DFT results

Crystal & Space group & Functional & Computed bandgap [eV] \\
\hline
Na2BaSi2N4 & C2 & HSE06 & 3.21 \\